PBEsol on r2SCAN+rVV10 geometries gives substitutional B on the Al site at the 180° domain wall lying in the (10-10) plane of wurtzite AlN (IDB* (zigzag) domain wall, total defect charge q = 0, one per 93 Å² of wall area, no bowing or kinks during wall motion) (remark: not checked against measurements) an activation energy of the single wall step that crosses the defect, taken in the easier direction of 2.656 eV, an energy barrier for the DW to step through the point defect, hard direction of motion of 2.698 eV, an E<sub>a</sub> for domain-wall motion past the defect (overall, easy direction) of 3.008 eV, an overall activation energy for the domain wall to cross the defect, harder direction of 3.008 eV and a domain-wall motion barrier without the defect, for the same wall area of 2.868 eV.
PBEsol on r2SCAN+rVV10 geometries predicts that wurtzite ZnO with a proton bonded to O at its 180° (21-30) domain wall (IDB* structure, kink-kink separation 2.5 cells, kink-mediated wall motion using the existing kinks, defect charge state q = +1, areal density 1/(89 Å²) on the wall) (remark: not checked against measurements; the defect partly reverses its neighbours; uncorrected for its images' field, which can attract the wall) has an activation energy of the single wall step that crosses the defect, taken in the easier direction of 0.597 eV, an energy barrier for the DW to step through the point defect, hard direction of motion of 0.597 eV, an E<sub>a</sub> for domain-wall motion past the defect (overall, easy direction) of 0.842 eV and an overall activation energy for the domain wall to cross the defect, harder direction of 0.882 eV.